DFT results

When cubic Bi2Zn3 (#224) is calculated with DFT (PBEsol), the theoretical density is 7.577 g/cm³, the average distance from each atom to its closest neighbor is 2.796 Å, the a is 6.457 Å and the mean bond length between the Zn site and its 4 nearest neighbours is 2.796 Å.
When B3 AlP is calculated with DFT (PBEsol), the theoretical density is 2.353 g/cm³, the average distance from each atom to its closest neighbor is 2.368 Å, the a is 5.469 Å and the mean bond length between the P site and its 4 nearest neighbours is 2.368 Å. In experiments on it, the density is 2.4 g/cm³ (cubic, 300 K) and a = 5.451 Å (cubic).
We ran DFT (PBE) on cubic GeTe (#216) and found that its theoretical density is 4.340 g/cm³, its average distance from each atom to its closest neighbor is 2.919 Å, its a is 6.742 Å and its minimum nearest-neighbour distance for Ge is 2.919 Å. In the lab, GeTe (R3m) shows a density of 6.19 g/cm³ (298 K).
When zinc-blende InAs (-2.4% biaxial strain in the (001) plane) is calculated with DFT (PBE), the theoretical density is 5.443 g/cm³, the average distance from each atom to its closest neighbor is 2.660 Å, the distance from arsenic to the closest atom in its first coordination shell is 2.660 Å, the longest As–X distance (X = first-shell neighbor) is 2.660 Å and the strain component in the direction normal to (001) is 2.498 %. Measurements on unstrained InAs (sphalerite, F-43m) find a density of 5.66 g/cm³.
When Al2PAs (Pm) is calculated with DFT (PBEsol), the theoretical density is 3.058 g/cm³ and the average distance from each atom to its closest neighbor is 2.402 Å.
When rock-salt SrTe (Fm-3m) (+0.8% biaxial strain in the (001) plane) is calculated with DFT (PBEsol), the theoretical density is 4.887 g/cm³, the average distance from each atom to its closest neighbor is 3.297 Å, the distance from tellurium to the closest atom in its first coordination shell is 3.297 Å, the longest Te–X distance (X = first-shell neighbor) is 3.330 Å and the strain component in the direction normal to (001) is -0.199 %. When unstrained SrTe (rock-salt, Fm-3m) is measured, the density is 4.83 g/cm³.
We ran DFT (PBEsol) on orthorhombic Al3MgB8 (#69) and found that its theoretical density is 3.087 g/cm³, its average distance from each atom to its closest neighbor is 1.950 Å, its a is 6.554 Å, its lattice parameter b is 10.44 Å and its c is 12.07 Å.
We ran PBE+D3(BJ) on rhombohedral InAuNF (#160) and found that its theoretical density is 9.311 g/cm³, its average distance from each atom to its closest neighbor is 2.308 Å, its a is 3.341 Å, its c is 19.08 Å and its mean bond length between the Au site and its 3 nearest neighbours is 2.535 Å.
We ran DFT (PBEsol) on NbPtSi (F-43m) and found that its theoretical density is 9.990 g/cm³, its average distance from each atom to its closest neighbor is 2.574 Å, its a is 5.945 Å and its mean bond length between the Nb site and its 4 nearest neighbours is 2.574 Å.
When tetragonal Sb (#123) is calculated with DFT (PBE), the theoretical density is 6.726 g/cm³, the average distance from each atom to its closest neighbor is 3.093 Å, the a is 3.118 Å, the c is 3.093 Å and the d_avg (Sb site to first-shell neighbours) is 3.659 Å. In the lab, Sb (alpha (grey), rhombohedral, R-3m) shows a density of 6.68 g/cm³ (298 K).
We ran PBE+D3(BJ) on trigonal AlLaO3 (#156) and found that its theoretical density is 5.365 g/cm³, its average distance from each atom to its closest neighbor is 2.045 Å, its a is 3.527 Å, its c is 6.143 Å and its mean bond length between the La site and its 6 nearest neighbours is 2.369 Å. When AlLaO3 (pseudocubic perovskite, R-3c) is measured, the density is 6.51 g/cm³ (single crystal, 298 K).
We ran DFT (PBEsol) on monoclinic TaHfGe2Si2 (#5) and found that its theoretical density is 9.878 g/cm³, its average distance from each atom to its closest neighbor is 2.617 Å, its a is 4.989 Å, its lattice parameter b is 8.557 Å, its c is 5.070 Å and its β angle of the conventional unit cell is 119.4 deg.
When half-Heusler LiCdP (F-43m) is calculated with DFT (PBEsol), the theoretical density is 4.522 g/cm³, the average distance from each atom to its closest neighbor is 2.617 Å, the a is 6.044 Å and the mean bond length between the Cd site and its 4 nearest neighbours is 2.617 Å. Experimentally, it has a = 6.1 Å (MgAgAs type).
We ran DFT (PBEsol) on orthorhombic CdZnB4H16 (#35) and found that its theoretical density is 2.127 g/cm³, its average distance from each atom to its closest neighbor is 1.295 Å, its a is 8.098 Å, its lattice parameter b is 8.119 Å, its c is 5.633 Å and its mean bond length between the Zn site and its 12 nearest neighbours is 2.176 Å.
We ran PBE+D3(BJ) on Hf4S7Se (Pm) and found that its theoretical density is 6.343 g/cm³, its average distance from each atom to its closest neighbor is 2.544 Å, its a is 6.259 Å, its lattice parameter b is 3.615 Å, its c is 11.77 Å and its β angle of the conventional unit cell is 90.04 deg.
When tetragonal Fe2TeSe (#99) is calculated with rVV10 (remark: not the ground state), the theoretical density is 6.431 g/cm³, the average distance from each atom to its closest neighbor is 2.372 Å, the a is 3.748 Å, the c is 5.850 Å and the mean bond length between the Te site and its 4 nearest neighbours is 2.507 Å.